Task: estimate the r2SCAN result for Ni3CdN [Pm-3m].
Answer: net magnetic moment μ 0.00 μB/atom

Task: estimate the HSE06 result for LiCrTiO4 (lithium chromium titanate) [Imma].
Answer: net magnetic moment μ 0.00 μB/atom

Q: What does r2SCAN+rVV10 give for K3Ag3Sb2 [R-3m]?
A: The net magnetic moment μ is 0.00 μB/atom.

Q: What does rev-vdW-DF2 give for rhombohedral antimony?
A: The net magnetic moment μ is 0.00 μB/atom.

Q: What does r2SCAN+U give for Li4Ni3V3Sb2O16 [Cm] (remark: the magnetic order is undecided)?
A: The net magnetic moment μ is 0.04 μB/atom.

Task: estimate the r2SCAN result for Tb2Dy3S6 [C2/m] (remark: 4f moments left out).
Answer: net magnetic moment μ 0.00 μB/atom

Task: estimate the r2SCAN result for CaY2Te4 [P2/m].
Answer: net magnetic moment μ 0.00 μB/atom

Q: What does r2SCAN give for Mn5Os3 [Cmmm]?
A: The net magnetic moment μ is 0.41 μB/atom.

Q: What does r2SCAN+rVV10 give for BiInO2 [P63/mmc]?
A: The net magnetic moment μ is 0.00 μB/atom.

Q: What does r2SCAN+rVV10 give for CaPb3Te4 [Cmmm]?
A: The net magnetic moment μ is 0.00 μB/atom.

Q: What does r2SCAN give for Ac2PuO6 [P-3m1] (remark: the magnetic order is undecided)?
A: The net magnetic moment μ is 0.22 μB/atom.

Q: What does r2SCAN give for TmPd5As [P4/mmm] (remark: 4f moments left out)?
A: The net magnetic moment μ is 0.00 μB/atom.

Q: What does r2SCAN+U give for HgCr2O4 [Fd-3m]?
A: The net magnetic moment μ is 0.86 μB/atom.

Task: estimate the r2SCAN result for Mn7GeN2 [P4/mmm].
Answer: net magnetic moment μ 0.26 μB/atom

Task: estimate the rev-vdW-DF2 result for SiAs4Te7 [P-3m1].
Answer: net magnetic moment μ 0.00 μB/atom

Q: What does r2SCAN give for ZrMn4Si2 [P42/mnm]?
A: The net magnetic moment μ is 0.00 μB/atom.

Q: What does optB86b-vdW give for BaSbAs2 [C2/m]?
A: The net magnetic moment μ is 0.00 μB/atom.

Task: estimate the r2SCAN result for Fe7SnN2 [P4/mmm].
Answer: net magnetic moment μ 1.79 μB/atom

Task: estimate the r2SCAN result for BaYCuFeO5 [P4mm].
Answer: net magnetic moment μ 0.00 μB/atom

Task: estimate the r2SCAN result for Ti2AsTe2 [R-3m].
Answer: net magnetic moment μ 0.00 μB/atom

Task: estimate the r2SCAN result for LiNbO3-type LiUO3.
Answer: net magnetic moment μ 0.00 μB/atom

Q: What does r2SCAN give for NiAs-type iron monoantimonide [P63/mmc]?
A: The net magnetic moment μ is 0.00 μB/atom.

Task: estimate the r2SCAN result for Cu2ZnGeSe2S2 [Pmn21].
Answer: net magnetic moment μ 0.00 μB/atom

Q: What does r2SCAN give for MnFeGa2 [P4/mmm]?
A: The net magnetic moment μ is 0.18 μB/atom.

Q: What does r2SCAN give for Tm5TaN6 [C2/m] (remark: 4f moments left out)?
A: The net magnetic moment μ is 0.00 μB/atom.

Task: estimate the r2SCAN result for BaB4O7 [Pnma].
Answer: net magnetic moment μ 0.00 μB/atom

Task: estimate the r2SCAN+rVV10 result for tetradymite-type Sb2Te2Se [R-3m].
Answer: net magnetic moment μ 0.00 μB/atom

Q: What does r2SCAN give for ZrSnTe4 [Cmc21]?
A: The net magnetic moment μ is 0.00 μB/atom.

Q: What does r2SCAN give for Pd5HgSe [P4/mmm]?
A: The net magnetic moment μ is 0.00 μB/atom.

Task: estimate the r2SCAN+rVV10 result for CoScCl [P-3m1] (remark: the magnetic order is undecided).
Answer: net magnetic moment μ 0.36 μB/atom

Q: What does r2SCAN give for Cr4SiSe8 [F-43m]?
A: The net magnetic moment μ is 0.00 μB/atom.

Q: What does r2SCAN give for CoSn8 [P-62m]?
A: The net magnetic moment μ is 0.00 μB/atom.